formula, system, theory, remark, result
glassy InGaZnO4, "In atom (neighbours O at 2.08, 2.14, 2.21, 2.26 and 2.28 Å; H at 1.89 Å; nearest metal Zn at 3.02 Å; 1.89 Å from the defect) at an O vacancy holding two H (charge 0; as two H on metals; the missing O was bonded to 3 In and 1 Zn; nearest metals Zn at 1.9 Å, In at 2.2 Å, In at 2.2 Å, In at 2.3 Å and Zn at 3.0 Å)", HSE06 on r²SCAN geometries, "such values missed their lab check, which had only other elements; a learned potential made the glass", ¹¹⁵In quadrupolar coupling constant C_Q 227 MHz; electric field gradient asymmetry parameter 0.05
α-cristobalite SiO2(101) with 4.9 Cl per nm², "reaction BuSH → SBu* + H* (by S-H scission, opening one of the surface's Si-O bonds; BuSH = butanethiol), 1.63 nm² cell", r²SCAN+rVV10, -, newly formed H-O bond length in the product 0.96 angstrom; newly formed S-Si bond length in the product 2.11 angstrom